First-principles data

amorphous In-Ga-Zn oxide (In:Ga:Zn = 2:1:1), metal atom (of those within 4 Å) whose 1s level changes most at an O vacancy (charge +2) by r2SCAN ΔSCF (remark: not checked against measurements; a learned potential made the glass; some sites include a lasting rearrangement of the glass) -> scatter (1σ) of the core-level Ga 2p binding-energy shift (over 4 sites where that is Ga) 0.50 eV, scatter (1σ) of the core-level In 3d binding-energy shift (over 13 sites where that is In) 0.41 eV